Computed values

crystal, case, functional, remark, defect-induced thermal resistivity at room temperature [m K/kW]
β-Si3N4, "substitutional P impurity at the N site, 6h N site, charge -2, P relaxed off the site, no free-carrier scattering, 1e20 defects/cm³, averaged over directions", PBEsol (partly with r2SCAN force constants) + T-matrix and Boltzmann transport, the same calculation in r2SCAN missed its lab check on dopants that give free carriers; the defect's scattering is probably a little low; this method makes the pure crystal's conductivity far too high, 8.8